ordered Hf0.25Zr0.75O2 (#38), +0.5% [100] uniaxial strain
functional: PBEsol
electron effective mass m*: 0.79 m_e

MgLa2O4 (#139), under biaxial strain of +0.8% in the (001) plane
functional: PBE
electron effective mass m*: 0.64 m_e

InSe (indium(II) selenide), 2D form, biaxial strain ε∥ = +3%
functional: PBE
electron effective mass m*: 0.17 m_e

LaYH6O6 (#174), +2.4% biaxial strain in (0001), no Poisson relaxation
functional: r2SCAN
electron effective mass m*: 0.60 m_e

TiGe2O6 (#5), -3% [001] uniaxial strain
functional: optB88-vdW
electron effective mass m*: 1.32 m_e

ordered Cd0.25Zn0.75Te (#8), -2.25% biaxial strain in (001), no Poisson relaxation
functional: WC
electron effective mass m*: 0.09 m_e

ScGaO3 (#12), in the unit cell of LuGaO3
functional: PBEsol
electron effective mass m*: 0.40 m_e

YTiAl2O6 (#146)
functional: r2SCAN
electron effective mass m*: 3.98 m_e

Al3PAs2 (#44), in the unit cell of Ga3PAs2
functional: TPSS
remark: doubtful
electron effective mass m*: 0.31 m_e

Zn2ScAl3O8 (#166)
functional: mBJ
electron effective mass m*: 0.47 m_e

LaCuOSe (lanthanum copper oxyselenide) (#129), under biaxial strain of -1% in the (110) plane
functional: PBEsol
electron effective mass m*: 0.54 m_e

ScInNb2O8 (#3), +4.5% shear deformation between [001] and [010]
functional: PBEsol
electron effective mass m*: 1.83 m_e

ZnSnO2 (P4mm)
functional: rVV10
electron effective mass m*: 0.34 m_e

Ga5AlN6 (#8)
functional: PBE
electron effective mass m*: 0.18 m_e

ScYGa2N4 (#160)
functional: optB88-vdW
electron effective mass m*: 0.31 m_e

Cd2ZnS3 (#5)
functional: PBE
electron effective mass m*: 0.14 m_e